## NpTe (Pm-3m)
HISS results
largest spin moment on one atom: 4.086 μB

## HoOH (F-43m, no. 216), (110) facet, 9.2 Å film
PBEsol results
distance between the film's outermost nuclei: 7.768 Å
shortest distance between two atoms: 2.130 Å

## Ba5Bi2P (P-1, no. 2), neutral bismuth-on-phosphorus antisite defect (Bi_P), 32-atom cell, from the pure elements
HSE06 results
remark: doubtful: it includes the strain energy of another functional's geometry
formation energy: 0.54 eV

## Y5ZrSb6 (C2/m, no. 12), (010) facet, 19.3 Å film
r²SCAN+SOC results
density of states within about 0.2 eV of the Fermi level: 0.263 states/eV per atom